Computed values

1. an extra La atom in amorphous HfO2, charge +3, mean over cells: r2SCAN (remark: a learned potential made the glass) Bader charge of La (at the transition state of migration) 2.06 e, net spin moment (at the transition state of migration) 0.0 μB, distance from La to its nearest atom (at the transition state of migration) 2.17 Å, strain energy of the glass (at the transition state of migration) 8.37 eV